Calculated properties

the reaction Hf(CH3O)(MeCp)2(CH3)(NH2)* → Hf(CH3O)(MeCp)2(CH3)* + NH2* on Hf/N-terminated HfN(100) was studied in harmonic transition-state theory on optB88-vdW//rev-vdW-DF2 (remark: the same calculation in rev-vdW-DF2 missed its lab check on barriers), where its base-10 logarithm of the forward reaction rate constant in s⁻¹ at 200 °C equals 0.5, its base-10 logarithm of the forward reaction rate constant in s⁻¹ at 300 °C equals 2.6, its base-10 logarithm of the forward reaction rate constant in s⁻¹ at 400 °C equals 4.1 and its log10 of the reverse rate coefficient in s⁻¹ per surface site at 300 °C, for unit coverages of the reacting species equals -1.0.
polar orthorhombic (Pca21) Hf0.5Zr0.5O2 with Ge on 3.12% of the cation sites and Ce on 3.12% of the cation sites (stress-free, one quasi-random Hf15Zr15GeCeO64 cell) was studied in LDA, where its mean static relative permittivity at constant strain equals 23.4, its clamped static relative permittivity along a (long axis) equals 20.3, its b-axis static k value at fixed strain equals 25.5 and its static k value along the polar c axis at fixed strain equals 24.5.
Within HSE06 on r2SCAN geometries, an O atom (bonded to 4 Zn; 3.38 Å from the defect) at interstitial H (charge -1; as H on metal; nearest metals Zn at 1.6 Å, Zn at 1.7 Å, Zn at 2.3 Å, Zn at 2.5 Å and Ga at 2.9 Å) in amorphous Ga-Zn oxide (Ga:Zn = 1:2) (remark: such values missed their lab check; a learned potential made the glass; usually not the lowest form at this charge) is found to have a ¹⁷O quadrupole coupling C_Q (eQV_zz/h) of 4.00 MHz.
the oxidative addition reaction Mo(CH2CHCHCH2)2 + SiH2Cl2 → MoH(CH2CHCHCH2)2(SiHCl2) in the gas phase was studied in PW6B95-D3(BJ)//ωB97X-D3(BJ) (remark: the same calculation in ωB97M-V missed its lab check on transition metals' reaction enthalpies; the bond is only partly broken in the product), where its enthalpy of reaction at 298 K equals -193.5 kJ/mol.
Within r2SCAN+rVV10, a ferroelectric Pca2_1 Hf0.5Zr0.5O2(001) film sandwiched between O-terminated IrO2(100) electrodes under short-circuit conditions (8 cation planes thick, ordered alloy, rutile IrO2 strained to fit the film, abrupt single-domain model, polarization counted from cubic fluorite, with 1 O added for each outermost cation at its top interface, polarized toward the top interface, at the interface that the polarization points toward) (remark: not checked against measurements; the film reconstructed here) is found to have an areal density of O-O bonds of 1.3 per nm², a shortest length of O-O bonds of 1.41 Å and a mean length of O-O bonds of 1.41 Å.
The Mn_Ti defect in tetragonal SrTiO3 (charge 0, spin 3/2, about C1 symmetry, nucleus: Ti with 6 O at 1.87 to 2.04 Å, 3.87 Å from the atom with the most spin, mean of 3 alike) was studied in r2SCAN on HSE06 geometries (remark: hardly checked against measurements for such a metal; some of the distortion may be the host's own; its structure isn't quite that of the measured centre; in a test radical the isotropic part was over 25% off the all-electron value), where its ⁴⁷Ti Fermi contact term a_iso equals 0.93 MHz and its dipolar hyperfine constant T for ⁴⁷Ti (A∥ = a_iso + 2T) equals 0.02 MHz.
The band of the antisymmetric deformation of CH3 bonded to N (mixed with the umbrella of CH3 bonded to N; the higher in wavenumber of 2 such; 15 modes per cell) at the reacting site after the step Ti(NMe2)4 → Ti(NMe2)3* + NMe2* on clean Ru(0001) (cell area 1.0 nm²) was studied in r2SCAN+rVV10 (remark: such values missed their lab check in r2SCAN+rVV10; the product may have lower forms), where its ω_harm (intensity-weighted mean) equals 1474 cm⁻¹ and its harmonic frequency of the deuterated isotopologue (D replacing H) equals 1064 cm⁻¹.
an (010)-oriented 180° domain boundary in polar orthorhombic Hf0.944La0.028Ta0.028O2, space group Pca2_1 (tetragonal distortion of equal sign in both domains, polar layers at the same height, 1 random configuration, cell size 216 sites) was studied in PBEsol on r2SCAN+rVV10 geometries (remark: not checked against measurements; its three steps pass no Ta), where its mean barrier for the wall to move one step, held flat, with oxygen staying in its cation tetrahedron equals 68 mJ/m².
Within r2SCAN on HSE06 geometries, Rh on Hf's site in HfZrO4 (Pc) (polar orthorhombic phase, Hf and Zr in alternate (001) planes, charge +1, spin 1, about C1 symmetry, nucleus: Zr with 7 O at 2.03 to 2.33 Å, 3.4 Å from the atom with the most spin) (remark: not checked against measurements; the sign means little, as η is near 1) is found to have a ⁹¹Zr nuclear quadrupole coupling constant (NQCC) of -25.5 MHz.
An N atom (bonded to 2 H at 1.03 to 1.04 Å and 2 Si at 1.82 to 1.83 Å; bonded to the added H; 3.0 Å into the amorphous Si3N4 from the interface) at interstitial H (charge +1; 3.3 Å into the amorphous Si3N4 from the interface) in a stack of Si3N4/Si(111) was studied in r2SCAN ΔSCF on HSE06 geometries (remark: atoms' shifts narrowly missed their lab check; one small model of the interface), where its core-level shift (CLS) of N 1s from its mean binding energy inside the pristine (defect-free) amorphous Si3N4 equals 3.00 eV.
Within r2SCAN+rVV10, the etch step (*O)SiF3 + HF(g) + H2O(g) → *OH + H2O(g) + SiF4(g) (HF breaking the last Si-O back bond, with H2O as the proton's relay; once the site has reacted with 2 HF) on non-crystalline SiO2 with free OH at an areal density of 1.4 nm⁻² (initial d(Si-F) = 1.56, 1.57, 1.58 Å and d(Si-O) = 1.59 Å at the reacting Si, 1.59 Å bond broken, cell area 1.45 nm²) (remark: one patch of a glass that a learned potential made; one site of one small amorphous model; the surface is metastable, as it has a lower form) is found to have an E_HOMO − E_vac of the slab before reaction of -7.97 eV, a lowest unoccupied level of the slab relative to the vacuum level before reaction of -2.32 eV, a highest occupied energy level of the slab relative to vacuum after the reaction step and removal of any gaseous product of -7.72 eV and a bottom of the slab's unoccupied states relative to vacuum at the end of the step, with any evolved gas removed of -2.12 eV.
Within r2SCAN+rVV10, the etch step F2(g) → F (on the site's neighbour Si) + F (on the site's own Si), with the surface's Si-Si parted (the first reaction of F2 near the Si-Si back bond of (*Si)(*SiF)2SiF) on F-covered Si(110) with one adatom bound to each topmost Si (1.25 nm² surface cell) (remark: this method missed its lab check on barriers; another bond may react more easily) is found to have an E_act (adsorbed reactants → TS) of 0.14 eV, a transition-state energy minus the sum of the isolated reactant energies of -0.02 eV, an E_a,rev of 7.04 eV and an overall activation barrier ΔE‡ (largest uphill difference between any state and a subsequent one) of 0.14 eV.
Within r2SCAN+rVV10, tetragonal (P42/nmc) Hf0.75Zr0.25O2 with Ge on 6.25% of the cation sites (stress-free, one quasi-random Hf23Zr7Ge2O64 cell) (remark: this method missed its lab check; the tetragonal cell is distorted, and is tetragonal only on average; the cell is held, and may deform if free) is found to have a mean static relative permittivity at constant strain of 45.8, a lowest principal static dielectric constant at constant strain of 18.8, an intermediate principal component of the static permittivity tensor (clamped) of 51.4 and a maximum principal value of the clamped static dielectric tensor (constant strain) of 67.4.
The reaction Mg* + Zn(CH3)2(g) → [1 Zn in Mg's place]* + Mg(CH3)2(g) at a top Mg atom (originally bonded to 5 O) on MgO(100) at zero adsorbate coverage (1.41 nm² surface cell) was studied in ωB97M-V//r2SCAN+rVV10 (remark: not checked against measurements), where its energy of reaction for the conversion equals 2.90 eV.
Within r2SCAN molecular dynamics, the recoil ejection of MoBr from the surface of Br-modified Mo(110) (3.6 Br nm⁻² added to the bare surface) (MoBr incl. shared ligands, outward surface-normal recoil of 9.744 eV (one trajectory), 10 Mo-Mo and 2 Br-Mo surface bonds, Mo 2.07 Å below the top atom, 0.84 nm² cell, 0 K) is found to have a vertical displacement of MoBr at 169.7 fs of 3.51 Å, a vertical displacement of MoBr at 229.36 fs of 4.03 Å and a vertical displacement of MoBr at 313.36 fs of 4.51 Å.
Within transition-state theory with Eckart tunneling on CCSD(T)//ωB97X-D3(BJ), the gas-phase ligand exchange HfF4 + BBr3 → HfBrF3 + BBr2F (remark: not checked against measurements; part of the path wasn't followed, so the barrier may be higher; overstated, as the saddle lies below the reactants; its basis overbinds saddles with such heavy atoms, so the barrier is probably too low) is found to have a log10 k at 100 °C (high-pressure limit, k in cm³ molecule⁻¹ s⁻¹) of -12.8, a log10 k at 200 °C (high-pressure limit, k in cm³ molecule⁻¹ s⁻¹) of -13.1, a log10 k at 300 °C (high-pressure limit, k in cm³ molecule⁻¹ s⁻¹) of -13.3 and a log10 k at 400 °C (high-pressure limit, k in cm³ molecule⁻¹ s⁻¹) of -13.4.
Within HSE06-D3(BJ)//r2SCAN+rVV10 with a ωB97M-V cluster correction, the etch step H(g) → H (on the site's neighbour Ge), with the surface's Ge-Ge parted (the first reaction of H• near the Ge-Ge back bond of (*Ge)3GeH) on H-covered Ge(111) with one adatom bound to each topmost Ge (1.25 nm² surface cell) (remark: not checked against measurements) is found to have a product energy relative to the separated reactants of -0.71 eV.
Within DD-PBE0 on HSE06 geometries, the C_B–O_N pair in BN (#216) (charge +1, spin 1/2, about C3v symmetry, nucleus: B with 4 N at 1.55 to 1.60 Å, 2.57 Å from the atom with the most spin, mean of 6 alike) is found to have an isotropic component of the boron-11 hyperfine interaction of 5.73 MHz, a ¹¹B anisotropic hyperfine constant b (A∥ = a + 2b) of 1.39 MHz, a ¹¹B quadrupolar coupling constant C_Q of 0.59 MHz and a spin-up minus spin-down electron count in the atom's Voronoi cell of 0.008 electrons.
2D α-In2Se3-like GaInSe2Te with the bottom-to-top atomic sequence Se-Ga-Te-In-Se (polarization-flipped form with the fourfold metal on top, at the lattice of the polar form with the fourfold metal at the bottom) was studied in HSE06 on r2SCAN+rVV10 geometries (remark: not checked against measurements), where its total energy referenced to the polar state equals 255.10 meV per 5-atom cell and its V(top vacuum) − V(bottom vacuum) equals 1.059 V.
Within HSE06, a-InGaZnO4:O_i (at a site where it rests at charge 0 as a peroxide ion, with O bonded to Ga at 2.00 Å, Zn at 2.28 Å, and O bonded to Ga at 1.93 Å, Zn at 2.14 Å, In at 2.43 Å, Fermi level at the conduction band minimum, against ½O2) (remark: a learned potential made the glass; not checked against measurements, and a related check on crystals missed; one site in one model) is found to have a formation energy in charge state -2 of -1.23 eV.
Nb diffusing interstitially in HfB2 (#191) was studied in RPBE on r2SCAN geometries (remark: not checked against measurements; may not be converged with the cell's size), where its dissolution energy of Nb at the rate-limiting saddle point (reference: bulk niobium) equals 15.40 eV.
a V_N carrying 2 extra F atoms near the SiO2/GaN(1-100) heterointerface (0.5 Å from interface 1 on the GaN side) was studied in HSE06 (remark: one site in one model; includes a wider rearrangement of the stack; not checked against measurements), where its binding energy of 2 F relative to free atoms (positive = bound), in charge state +1 before and after equals 9.69 eV.
gaseous GeCl2I2 (name: dichlorodiiodogermane) was studied in binary-encounter-Bethe (BEB) theory on G0W0 levels//ωB97X-D3(BJ) (remark: not checked against measurements), where its σ_ion (total, electron impact, 12 eV) equals 1.16 Å², its σ_ion (total, electron impact, 15 eV) equals 4.59 Å², its σ_ion (total, electron impact, 20 eV) equals 9.88 Å², its σ_ion (total, electron impact, 30 eV) equals 16.2 Å², its σ_ion (total, electron impact, 50 eV) equals 20.2 Å² and its σ_ion (total, electron impact, 70 eV) equals 20.2 Å².
the intermediate in the aqueous cleavage of the B-O bond of B(OH)F-OSi(OH)3 (a cluster model of borosilicate glass) by H2F3⁻ (3 further explicit waters, etchant at 1 mol/L, associative path; at this point: adduct) was studied in B3LYP-D4/C-PCM, where its interatomic distance r(B-O) for the bond to the departing group equals 1.435 Å.